| Crystal | Space group | Case | Functional | Remark | Result |
|---|---|---|---|---|---|
| La₆YSe₈ | Fm3̄m, #225 | - | r2SCAN | - | density of states within about 0.4 eV of the Fermi level 0.499 states/eV per atom; shear modulus (Hill average) 34.35 GPa; Young's modulus (Hill average) 87.09 GPa; elastic constant C11 150.4 GPa; elastic constant C12 18.56 GPa; elastic constant C44 21.50 GPa |
| Fe₈Rh₃Mn₂Ni₃ | Amm2, #38 | - | PBEsol | doubtful | density of states within about 0.4 eV of the Fermi level 1.165 states/eV per atom; spin polarisation near the Fermi level -1.04 %; largest spin moment on one atom 2.509 μB |
| Sr₃Cr₂O₈ | R3̄m, #166 | - | PBEsol | - | density of states within about 0.4 eV of the Fermi level 0.383 states/eV per atom; spin polarisation near the Fermi level 97.80 % |
| ZrNbW4Cr2N4 | I4mm | - | r2SCAN+rVV10 | - | density of states within about 0.4 eV of the Fermi level 0.343 states/eV per atom |
| Mn₆B₂Si | Immm, #71 | -1.6% biaxial strain parallel to (100) | PBEsol | - | density of states within about 0.4 eV of the Fermi level 1.081 states/eV per atom; energy relative to the unstrained cell 8.471 meV/atom; mean in-plane stress, positive in tension -9.089 GPa |
| NbW3NiSi7 | Pmm2 | - | LDA | - | density of states within about 0.4 eV of the Fermi level 0.531 states/eV per atom |
| Au₂SnSb | Imma, #74 | - | PBEsol | doubtful: the k-mesh, or the interpolation on it, may be too coarse | density of states within about 0.4 eV of the Fermi level 0.425 states/eV per atom; energy relative to the R-3m order 1.599 meV/atom |
| HfTiC | R3m, #160 | - | SCAN+rVV10 | - | density of states within about 0.4 eV of the Fermi level 0.430 states/eV per atom |
| Nb2MnIr3 | Cmmm | spins 120° spiral | LDA | - | density of states within about 0.4 eV of the Fermi level 0.706 states/eV per atom; largest spin moment on one atom 0.293 μB |
| Ta₆Zr₆PdPt₃ | R3, #146 | using the Ta₆Nb₆PdPt₃ cell parameters | PBEsol | - | density of states within about 0.4 eV of the Fermi level 0.667 states/eV per atom |
| WCo | Pmma, #51 | - | WC | - | density of states within about 0.4 eV of the Fermi level 0.905 states/eV per atom |
| Ni₂BiSbO₈ | Immm, #71 | using the Fe₂BiSbO₈ cell parameters | PBEsol+U | - | density of states within about 0.4 eV of the Fermi level 0.119 states/eV per atom; largest spin moment on one atom 2.122 μB |
| Co9AgCu2 | P-1 | -1.5% biaxial strain in the (001) plane | PBEsol | - | density of states within about 0.4 eV of the Fermi level 1.181 states/eV per atom; spin polarisation near the Fermi level -71.83 %; largest spin moment on one atom 1.716 μB; energy relative to the unstrained cell 4.463 meV/atom; mean in-plane stress, positive in tension -4.450 GPa |
| CaCdCu₄O₆ | Pmm2, #25 | - | MS-PBEl | - | density of states within about 0.4 eV of the Fermi level 0.282 states/eV per atom |
| CrPd₉Ag₂ | P4/mmm, #123 | ferromagnetic order | vdW-DF-cx | - | density of states within about 0.4 eV of the Fermi level 1.166 states/eV per atom; spin polarisation near the Fermi level 24.14 %; largest spin moment on one atom 3.054 μB |
| ordered Al₂.₅Ga₁.₅N₃Sb | Cm, #8 | - | PBEsol | - | density of states within about 0.4 eV of the Fermi level 0.192 states/eV per atom |
| Ni6Cu5Al | Immm | +2% uniaxial strain along [010], other dimensions held | EV93 | - | density of states within about 0.4 eV of the Fermi level 1.141 states/eV per atom |
| WMo₂CrC₄ | Pmm2, #25 | Pmm2 site ordering, fraction of unlike pairs = 22% | r2SCAN | - | density of states within about 0.4 eV of the Fermi level 0.246 states/eV per atom; energy relative to the Pmm2 order with 44% unlike pairs 0.742 meV/atom |
| MoZrSeTe₃ | P3m1, #156 | - | rVV10 | - | density of states within about 0.4 eV of the Fermi level 0.375 states/eV per atom |
| Mn₂Ni₂Al₇ | C2/m, #12 | - | r2SCAN | doubtful: the cells may be in different spin or electronic states, so their differences needn't come from the stated change | density of states within about 0.4 eV of the Fermi level 0.379 states/eV per atom |
| Cr₃WB₄ | Pc, #7 | +1.2% biaxial strain parallel to (001) | r2SCAN | - | density of states within about 0.4 eV of the Fermi level 0.550 states/eV per atom; energy relative to the unstrained cell 5.264 meV/atom; mean in-plane stress, positive in tension 7.805 GPa |
| Ni₇Pd₉ | I4/mmm, #139 | - | HSE06 | doubtful: the run may have ended in a false, metastable or unconverged electronic or spin state | density of states within about 0.4 eV of the Fermi level 0.365 states/eV per atom; spin polarisation near the Fermi level -8.67 %; largest spin moment on one atom 1.549 μB |
| CMn₂ | C2/m, #12 | 90° spiral magnetic order | HSE06 | - | density of states within about 0.4 eV of the Fermi level 0.372 states/eV per atom; largest spin moment on one atom 2.581 μB |
| Sc₆IrCo₅ | Cmmm, #65 | +4.5% strain applied along the [001] axis | HSE06 | - | density of states within about 0.4 eV of the Fermi level 0.334 states/eV per atom; spin polarisation near the Fermi level -6.01 % |
| HfPd9Ga2 | P4/mmm | - | HISS | - | density of states within about 0.4 eV of the Fermi level 0.360 states/eV per atom |
| Ta3Nb2Fe | Cmmm | spins alternating (110) planes | HSE06 | - | density of states within about 0.4 eV of the Fermi level 0.883 states/eV per atom; largest spin moment on one atom 2.863 μB |
| ordered Hf₀.₅Zr₀.₅S₁.₂₅Te₀.₇₅ | Pm, #6 | -3.6% strain along [001], no Poisson relaxation | rev-vdW-DF2 | - | density of states within about 0.4 eV of the Fermi level 0.205 states/eV per atom; energy relative to the unstrained cell 12.09 meV/atom; uniaxial stress, positive in tension -4.158 GPa |
| Ba3Sr3Ir3Al2Ga | Cm | - | r2SCAN | - | density of states within about 0.4 eV of the Fermi level 0.768 states/eV per atom |
| ordered CaIrSi₀.₇₅Ge₀.₂₅ | R3, #146 | - | HSE12s | - | density of states within about 0.4 eV of the Fermi level 0.475 states/eV per atom |
| Ag₈SbP₂ | C2/m, #12 | using the Pd₈SbP₂ cell parameters | LDA | - | density of states within about 0.4 eV of the Fermi level 0.252 states/eV per atom |
| Ti₅Co₂ | C2/c, #15 | +1% strain applied along the [010] axis | PBEsol | doubtful: the average over energy may be far from the value at the Fermi level itself, and can even change the other way | density of states within about 0.4 eV of the Fermi level 1.121 states/eV per atom |
| U₄B₃C₅ | Pmm2, #25 | - | r2SCAN | - | density of states within about 0.4 eV of the Fermi level 1.115 states/eV per atom |